First-principles data

## (10-10)-oriented IrLa<sub>6</sub>Sn<sub>2</sub> surface (space group P-62m, No. 189), 7.3 Å thick film
DFT-PBEsol results
E<sub>surf</sub>: 0.97 J/m2

## AlFO<sub>4</sub>Se (space group P-1, No. 2), neutral interstitial O, supercell size: 28 atoms, reference: pure elements
DFT (LDA) results
remark: doubtful: it includes the strain energy of another functional's geometry
E<sub>form</sub>: 1.84 eV

## AuCNb<sub>2</sub> (space group R3m, No. 160)
DFT-PBEsol results
Debye temperature from elastic wave velocities: 347.4 K

## CrPtNi3 (space group C2/m), (100) surface, 12.7 Å film
WC results
remark: doubtful: it includes the strain energy of another functional's geometry
E<sub>surf</sub>: 2.68 J/m2

## (1 0 0)-oriented sodium tetrathiotantalate surface (space group I-42m, No. 121), 12.3 Å thick film
SevenNet-0 (machine-learned potential) results
E<sub>surf</sub>: 0.32 J/m2

## (10-10)-oriented Ge<sub>3</sub>Ir<sub>2</sub>Ti<sub>3</sub> surface (space group P-62m, No. 189), 6.1 Å thick film
optB88-vdW results
work function Φ: 4.77 eV

## VSiTe (space group P4/nmm), Se substituting for Te, 1 in 8
r²SCAN+SOC results
remark: doubtful: it includes the strain energy of another functional's geometry
substitution energy E<sub>sub</sub>: -0.54 eV

## Ge<sub>2</sub>LaLi (space group Pnma, No. 62), neutral vacant Ge site (4-fold site), supercell size: 32 atoms, reference: pure elements
MACE-MPA-0 (machine-learned potential) results
E<sub>form</sub>: 1.63 eV